DFT results

Ag2Te2S (C2/m) by DFT-LDA -> formation energy 0.1 eV/atom
Kr (krypton) (P63/mmc) by rVV10 -> lowest optical phonon at the zone centre (negative if imaginary) 27.80 cm⁻¹